## baddeleyite-type HfO₂, Ti-for-Hf substitution adjacent to a S-for-O substitution, charge -1, spin 1/2, on the O site with 3 Hf at a mean 2.08 Å, about C1 symmetry, nucleus: O with 3 Hf at 2.04 to 2.12 Å, 2.97 Å from the atom with the most spin
r2SCAN on HSE06 geometries results
remark: in a test radical the isotropic part was over 25% off the all-electron value
isotropic hyperfine parameter a for ¹⁷O: -8.96 MHz
¹⁷O anisotropic HFCC A_aniso (A∥ = A_iso + 2A_aniso): -1.72 MHz

## theta-Al₂O₃, O monovacancy adjacent to a F-for-O substitution, charge 0, spin 1/2, on the O site with 3 Al at a mean 1.83 Å and the O site with 3 Al at a mean 1.79 Å, about C1 symmetry, nucleus: O with 4 Al at 1.79 to 2.04 Å, 3.06 Å from the atom with the most spin
HSE06 results
isotropic hyperfine parameter a for ¹⁷O: -62.7 MHz
¹⁷O anisotropic HFCC A_aniso (A∥ = A_iso + 2A_aniso): -6.07 MHz
oxygen-17 quadrupole coupling constant (QCC): -1.29 MHz
quadrupolar asymmetry parameter ηQ: 0.50
Voronoi atomic spin population ρ: 0.054 electrons
atomic s spin population ρs (PAW sphere): 0.007 electrons